Computed values

According to optB88-vdW//rev-vdW-DF2, the reaction Mo(CO)* → Mo* + CO* on Mo/N-terminated β-Mo2N(001) (remark: this method puts whole depositions too far uphill) has a surface reaction energy ΔE, each adsorbate in its own cell of 0.16 eV.

According to rev-vdW-DF2//r²SCAN+rVV10, the reaction HfCl4 → HfCl3* + Cl* at a full inhibitor layer of trimethoxy(propyl)silane (bound by Si(nPr)(OMe)3 + H* → SiC5H13O2* + CH4O; 2.5 per nm²) on a-HfO2 with a surface OH coverage of 6.7 per nm² (1.19 nm² of surface per supercell) (remark: not checked against measurements; in the adsorbed product the ligand only bridges to the surface; one patch of a glass that a learned potential made) has a ΔEr for forming the adsorbed products from the non-interacting reactants of -1.01 eV.

At the RPBE//rev-vdW-DF2 level, the reaction Ni(CH2CHCH2)(Cp)* → Ni(cyclo[CCHCHCHCH])(CH2CHCH2)* + H* on Al/Ni-terminated NiAl(110) precovered with 12.8 Al per nm² (slab area 0.94 × 10⁻¹⁴ cm² per cell) (remark: this method puts whole depositions too far uphill; the surface itself rearranges; an adsorbed state may be short-lived) shows a surface reaction energy ΔE, each adsorbate in its own cell of -0.62 eV.

At the optB88-vdW//r²SCAN+rVV10 level, the reaction CF3C2H4SH → C3H4F3S* + H* (by C-H scission) on bare Ru(0001) (1.01 nm² cell) (remark: not checked against measurements) shows a reaction energy from the separated reactants to the adsorbed products, with the surface annealed of -1.77 eV.

At the optB88-vdW//rev-vdW-DF2 level, the dissociation of adsorbed SiF3CH3 into adsorbed CH3 and SiF3 on the Si-terminated C54 TiSi2(111) surface (remark: not checked against measurements) shows a surface reaction energy ΔE, each adsorbate in its own cell of 0.15 eV.

According to optB88-vdW//r²SCAN+rVV10, the reaction Ru(PhEt)(Et-chd·H)* + H2 → RuH(PhEt)* + Et-chd·H2 on a-TiO2 substrate with 4.1 OH per nm² after the Ru(PhEt)(Et-chd) precursor has reacted with a surface O-H group to give bound O-Ru(PhEt)(Et-chd·H) (1.46 nm² of surface per supercell) (remark: not checked against measurements; one patch of a glass that a learned potential made; the precursor's own reaction is doubtful) has a ΔEr for forming the adsorbed products from the non-interacting reactants of -0.08 eV, an E(separated products) − E(separated reactants) of 0.74 eV, an overall reaction energy, separated reactants to separated products (annealed surface) of 0.33 eV and an E_des of the gaseous product of 0.82 eV.

At the r²SCAN+rVV10//rev-vdW-DF2 level, Al(C2H5)(CH3)* → Al(C2H5)* + CH3* on Al-terminated Al3Ta(110) (remark: this method puts whole depositions too far uphill) shows a surface reaction energy ΔE, each adsorbate in its own cell of 0.34 eV.

At the rev-vdW-DF2 level, the elementary step SiHBr* + * → SiH* + Br* on tetragonal WSi2(112) with Si termination (remark: not checked against measurements; the surface itself rearranges) shows a surface reaction energy ΔE, each adsorbate in its own cell of -0.33 eV.

At the r²SCAN+rVV10 level, the reaction Si-N + NH3 → Si-NH2 + H-N of one molecule with one Si-N bond in amorphous Si2N2O (at one 1.75 Å bond picked as typical, with the attacked Si bonded to 4 N, and the leaving N to 3 Si at angles of 90° and 151° to the bond) (remark: this method missed its lab check on reaction energies; a learned potential made the glass) shows a ΔEr with respect to the isolated gas molecule and the empty glass host (exothermic if < 0) of 2.08 eV.

At the optB88-vdW//rev-vdW-DF2 level, the reaction SiH(CH3)3* → Si(CH3)3* + H* on Mo(110) (remark: not checked against measurements) shows a surface reaction energy ΔE, each adsorbate in its own cell of -1.29 eV.

At the optB88-vdW//rev-vdW-DF2 level, the fragmentation of surface-bound CHCHCHCHCH into surface-bound CHCHCHCH and CH on the silicon-terminated (10-11) face of MoSi2 in its hexagonal form (remark: not checked against measurements) shows a surface reaction energy ΔE, each adsorbate in its own cell of 0.08 eV.

At the RPBE//r²SCAN+rVV10 level, the reaction H* + H* → H2(g) (recombinative desorption) at two bonded surface atoms (Al-H and N-H) on AlN (11-20) surface, otherwise clean (slab model with a 1.07 nm² lateral cell) (remark: not checked against measurements) shows a reaction energy with products at infinite separation of 0.60 eV, an energy of reaction to the adsorbed products (desorption not included) of 0.60 eV and a desorption energy of the gas-phase product of 0.00 eV.

According to r²SCAN+rVV10, the reaction OH* + Hacac → acac* + H2O (Hacac = acetylacetone (enol)) on a-SiO2 with a surface OH coverage of 4.1 per nm² (1.45 nm² of surface per supercell) (remark: not checked against measurements; one patch of a glass that a learned potential made; the slab has a lower form) has a ΔEr for forming the adsorbed products from the non-interacting reactants of -0.11 eV, an E(separated products) − E(separated reactants) of 0.42 eV and an E_des of the gaseous product of 0.53 eV.

According to r²SCAN+rVV10//rev-vdW-DF2, the surface reaction CH3CH(OH)CH2NCH2* → CH3CH(O)CH2NCH2* + H* on the Ni-terminated δ-Ni2Si(100) surface (axes b < a < c) (remark: not checked against measurements) has a surface reaction energy ΔE, each adsorbate in its own cell of -0.48 eV.

At the optB88-vdW//rev-vdW-DF2 level, the dissociation of adsorbed PH into adsorbed H and P on Al-terminated θ-CuAl2(001) (remark: not checked against measurements) shows a surface reaction energy ΔE, each adsorbate in its own cell of -0.42 eV.

According to optB88-vdW//r²SCAN+rVV10, the reaction MoOF4 → MoOF3* + F* on disordered RuO2 layer on Ru(0001), with 3.8 OH per nm² (a model of ruthenium's native oxide) (1.57 nm² cell) (remark: not checked against measurements; its electronic state is in doubt; one patch of a glass that a learned potential made) has a ΔEr for forming the adsorbed products from the non-interacting reactants of -0.99 eV.

At the optB88-vdW//rev-vdW-DF2 level, the formation of SiI* and iPr-amd* from SiIN(C(CH3)(NCH(CH3)2))(CH(CH3)2)* on the NiSi(111) surface terminated by Ni and Si atoms (iPr-amd: N,N'-diisopropylacetamidinate) (remark: not checked against measurements; the surface itself rearranges) shows a surface reaction energy ΔE, each adsorbate in its own cell of -0.84 eV.

At the rev-vdW-DF2 level, *AlClI → *AlCl + *I on the Al/Sc-terminated Al3Sc(111) facet (remark: this method puts whole depositions too far uphill) shows a surface reaction energy ΔE, each adsorbate in its own cell of -0.23 eV.

According to RPBE//r²SCAN+rVV10, the reaction PH2* → PH* + H* (decomposition of an adsorbed fragment; the group's H moves to a surface Ge atom that is two bonds from its site, and its P atom bonds to a surface Ge atom that is two bonds from its site) at the two atoms of one dimer (Ge-PH2 and Ge-H) on otherwise clean Ge(001)-2×1 with its in-plane lattice constant strained by −1.5% (slab model with a 2.48 nm² lateral cell) (remark: not checked against measurements) has a ΔEr to the product at the lowest-energy site found of 0.19 eV.

According to RPBE//rev-vdW-DF2, AlH2Cl* → AlH2* + Cl* on Cu(111) (remark: this method puts whole depositions too far uphill) has a surface reaction energy ΔE, each adsorbate in its own cell of 0.69 eV.

At the RPBE//r²SCAN+rVV10 level, the etch step CCl4(g) → CCl (on 4 Nb) + 3 Cl (each on 3 Nb) (CCl4 breaking its C-Cl bond) on Nb (110) surface, no adsorbates (periodic surface cell, 1.23 nm² in area) (remark: not checked against measurements) shows a ΔE from the separated reactants to the product of -8.82 eV.

According to r²SCAN+rVV10, the reaction MoO2Cl2 → MoO2Cl2* (between the inhibitors) at a full inhibitor layer of pyridine (bound by pyridine → C5H4N* + ½ H2; 4.7 per nm²), less one molecule per cell, on bare W(110) slab (1.48 nm² of surface per supercell) (remark: not checked against measurements; the inhibitors move aside, over an unknown barrier) has a ΔEr for forming the adsorbed products from the non-interacting reactants of -3.84 eV.

At the HSE06-D3(BJ)//r²SCAN+rVV10 level, the reaction BH2* → BH* + H* (decomposition of an adsorbed fragment; the group's H moves to a surface Si atom that is three or more bonds from its site, and its B atom bonds to a surface Si atom that is two bonds from its site) at the two atoms of one dimer (Si-BH2 and Si-H) on otherwise clean Si(001)-2×1 with its in-plane lattice constant strained by +3.0% (slab model with a 2.51 nm² lateral cell) (remark: not checked against measurements; a bare dimer is flat rather than buckled in some state; its electronic state is in doubt; on this stretched face a flat dimer may be lower; the surface rearranged as it relaxed) shows a ΔrE of -0.55 eV.

According to r²SCAN on r²SCAN+rVV10 geometries, the reaction Si-OH + H2 → Si-H + H2O of one molecule with one Si-OH bond in amorphous SiO2 with one OH group to six Si (modelled as Si36O75H6) (at one 1.62 Å bond picked for a low transition state, with the attacked Si bonded to 4 O, and the leaving O to 1 H and 1 Si at an angle of 118° to the bond) (remark: the same calculation in r2SCAN+rVV10 missed its lab check on reaction energies; the glass is a bond-switching model) has an E(reacted glass) + E(gas-phase by-product) − E(pristine glass) − E(gas-phase reactant) of 1.12 eV.

According to rev-vdW-DF2//r²SCAN+rVV10, the reaction PH3(g) → PH2* + H* (dissociative adsorption) at the two atoms of one dimer (bare Si and bare Si) on bare Si(001)-2×1 surface with one Ga atom occupying the closest equivalent top-layer position that has no bond to the site (slab model with a 2.36 nm² lateral cell) (remark: not checked against measurements) has a ΔE_rxn from the separated reactants to the product of -2.13 eV.

At the rev-vdW-DF2 level, the reaction SiCl4* → SiCl3* + Cl* on Rh(211) (remark: not checked against measurements) shows a surface reaction energy ΔE, each adsorbate in its own cell of -2.16 eV.

At the rev-vdW-DF2 level, Zn(C2H5) + H → Zn + C2H6 (all species adsorbed on Ni(111)) (remark: this method puts whole depositions too far uphill) shows a surface reaction energy ΔE, each adsorbate in its own cell of -0.02 eV.

At the rev-vdW-DF2 level, the reaction Si3H8* + I* → SiH3SiH2SiH2* + HI* on Sc/Si-terminated ScSi(010) (axes c < a < b) (remark: not checked against measurements; the program warned about an electronic state) shows a surface reaction energy ΔE, each adsorbate in its own cell of 2.18 eV.

At the rev-vdW-DF2 level, RuO2_ads → RuO_ads + O_ads on aluminum-terminated RuAl(100) (remark: this method puts whole depositions too far uphill) shows a surface reaction energy ΔE, each adsorbate in its own cell of 0.04 eV.

According to rev-vdW-DF2, CH2NH* → CHNH* + H* on Co(0001) (remark: not checked against measurements) has a surface reaction energy ΔE, each adsorbate in its own cell of -0.31 eV.

According to RPBE//rev-vdW-DF2, the conversion of Al(N(CH3)2)(acac)* to Al(acac)* plus N(CH3)2* on an IrAl(110) slab with a mixed Al/Ir top layer (acac: acetylacetonate) (remark: this method puts whole depositions too far uphill) has a surface reaction energy ΔE, each adsorbate in its own cell of 0.38 eV.

According to rev-vdW-DF2//r²SCAN+rVV10, the reaction N-H* + Si(nPr)Cl3 → N-Si(nPr)Cl2* + HCl (Si(nPr)Cl3 = trichloro(propyl)silane) on amorphous Si3N4 with 4.3 NH2 and 4.3 NH per nm² (1.16 nm² cell) (remark: not checked against measurements; its edge-sharing tetrahedra may be unusually reactive; one patch of a glass that a learned potential made; the slab has a lower form) has a ΔEr for forming the adsorbed products from the non-interacting reactants of -0.26 eV, an E(separated products) − E(separated reactants) of -0.01 eV and an E_des of the gaseous product of 0.26 eV.